DFT results

r2SCAN+rVV10 predicts that a top La atom (originally bonded to 8 Cl) carrying 1 NMe2 (the surface has 1 Cl fewer) on LaCl$_{3}$ surface with (10-10) orientation (surface unit cell of 1.96 nm²) has a Bader charge of the La atom of 2.11 e, a total Bader charge of the ligands of -0.59 e, an outward displacement of the La atom of 0.12 Å, a length of the La atom's shortest bond to the surface of 2.90 Å and a number of the La atom's remaining bonds to the surface of 7. r2SCAN+rVV10 gives a top La atom (originally bonded to 9 F) carrying 1 PEt3 on LaF$_{3}$ surface with (0001) orientation (surface unit cell of 1.33 nm²) a Bader charge of the La atom of 2.35 e, a total Bader charge of the ligands of 0.12 e, an outward displacement of the La atom of 0.07 Å, a length of the La atom's shortest bond to the surface of 2.42 Å and a number of the La atom's remaining bonds to the surface of 9.